{"formula": "amorphous SiO₂ with 4.1 OH/nm²", "case": "band of the rock of CH3 bonded to C (mixed with the N-C stretch of CH2 bonded to C and N; C-C stretch of CH3 bonded to C; the lower in wavenumber of 2 such; one mode per cell) at the reacting site before the step O-H* + (O)2Hf(NEtMe)2* → (O)3Hf(NEtMe)* + HNEtMe (earlier: Hf(NEtMe)4 binds at O-H and loses NEtMe as HNEtMe, then the grafted group loses NEtMe as HNEtMe to another O-H), 1.5 nm² supercell", "xc": "r2SCAN+rVV10", "remark": "one small patch, and a learned potential made the glass", "share of the named motion in the band [%]": 27}